Simulation summary

| Crystal | Space group | Theory | Energy of formation [eV/atom] |
|---|---|---|---|
| HgAlGaS₄ | #82 | PBEsol | -0.71 |